Calculated properties

Calculations on the Rh(CH3CH(CH2)CH3) fragment adsorbed on the (110) surface of RhAl terminated by both aluminum and rhodium with rev-vdW-DF2 (remark: this method missed its lab check) yield a formation energy (against Rh(s), CH4(g) and H2(g)) of 2.88 eV.